DFT results

RPBE ΔSCF on r2SCAN+rVV10 geometries run on gaseous tris(dimethylamido)aluminium (Al(NMe2)3), C atom (bonded to 3 H and N; one of 6 alike), isolated molecule (remark: its lab check passed, but lacked some of these elements) finished: C 1s core ionization energy (vacuum-level reference, calibrated using one measured peak) = 290.97 eV, C 1s BE shift from C with 4 bonded H neighbors in CH4 vapor = 0.13 eV
RPBE ΔSCF on r2SCAN+rVV10 geometries run on bare Mo(110) surface, N atom (in C2H6N; bonded to 2 C, and to 2 Mo of the surface) of the adsorbed product of the step SiMe3* → SiMe2* + Me* (earlier: SiMe3(NMe2) dissociates at its bond to NMe2), adsorbate coverage of 0.89 per nm² (remark: its lab check passed, but had no case like this; the product may have lower forms) finished: N 1s core-level binding energy relative to EF (calibrated against one experimental peak) = 398.50 eV